DFT results

CaAg in Cmcm, (001) surface, 13.7 Å film; DFT (LDA) (remark: doubtful: it includes the strain energy of another functional's geometry); surface formation energy 0.86 J/m²